Computed values

At the DFT-r2SCAN level, UNpO6 (space group Fmmm, #69) shows an E_f of -3.10 eV atom⁻¹.
At the DFT-r2SCAN level, ZnGe4AsF (space group Pmma, #51) shows a net magnetization of 0.00 Bohr magnetons per atom.
At the DFT-r2SCAN level, Li2RuGe(331) surface (space group F-43m, #216) shows a surface energy σ of 1.07 J/m2.
At the DFT-r2SCAN level, Sc4O4SeS (space group P2/m) shows a high-frequency dielectric constant ε∞ (r2SCAN) of 6.14.
According to DFT-r2SCAN, SrNdAlO4 (space group I4mm, #107) has an atomic volume of 12.3 A^3/atom.
At the VASP (PBEsol with hybrid band edges) level, CuI, doped with 10^16 cm⁻³ Na, grown at 350 °C with anion share 0.69 shows a log₁₀(p/cm⁻³) of 19.05, an EA − EV of 0.150 eV, a base-10 logarithm of the equilibrium solubility in cm⁻³ of 17.27 and a supersaturation in energy terms of -0.157 eV.
According to DFT-r2SCAN, Mg2TiNi2 (space group P4/mmm, #123) has an E_f of -0.23 eV atom⁻¹.
According to DFT-r2SCAN, α-NaOH (space group Cmcm) has a net magnetization of 0.00 Bohr magnetons per atom.
At the DFT-PBE level, LaNi2P2 (space group I4/mmm, #139) shows a net magnetization of 0.00 Bohr magnetons per atom.
According to r2SCAN+rVV10, HfSeS (space group P21/m) has a mass per unit volume of 6.69 g/cm³, an energy above the convex hull of competing phases of 2 meV atom⁻¹ and an atomization energy per atom of 5.83 eV atom⁻¹.
At the DFT-r2SCAN level, Eu2BN2Cl (space group R-3m) shows an E_f of -1.69 eV atom⁻¹.
At the DFT-r2SCAN level, Al2(SeO3)3 (space group P63/m) shows an E_f of -1.69 eV atom⁻¹.